low-density a-InGaZnO₄ (ρ = 5.24 g/cm³), O atom (bonded to 1 In, 1 Ga and 1 Zn; 3.99 Å from the defect) at an O vacancy (charge 0; the missing O was bonded to 1 In, 1 Ga and 1 Zn; nearest metals Ga at 1.5 Å, Zn at 1.7 Å, In at 2.3 Å, Zn at 3.0 Å and Zn at 3.2 Å)
functional: DFT (r2SCAN)
remark: not checked against measurements; a learned potential made the glass; the structure isn't a minimum in HSE06; with the core hole its sign may differ
O 1s binding energy shift without final-state effects, relative to the O average in the defect-free film: -0.17 eV
initial-state chemical shift of the O 1s XPS binding energy from the same atom's defect-free value: -0.06 eV